Calculated properties

| formula | system | theory | remark | E − E_min (E_min: lowest energy found for this film) [meV per cation] | abs. face-to-face vacuum-level offset [eV] |
|---|---|---|---|---|---|
| t-Hf0.5Zr0.5O2 (100) slab in vacuum (P42/nmc, 8 cation layers) | indexed with a = 3.6 Å, b = 3.6 Å, c = 5.2 Å, Hf and Zr on alternating planes, each surface with 3 × (2 F in place of one O) per 37 Å² | r2SCAN+rVV10 | not checked against measurements; it may have no barrier to the lower form; only metastable | 77 | 0.10 |